First-principles data

Compound & Symmetry & Theory & Calculated band gap [eV] \\
\hline
Au7Be & C2/m & DFT-r2SCAN & 0.00 \\
Zr2IBr3 & Pm & DFT-HSE06 & 0.13 \\
BaSrSiO4 & Cmc21 & DFT-HSE06 & 5.74 \\
CsCaBr$_{2}$Cl & P4/mmm & DFT-HSE06 & 5.93 \\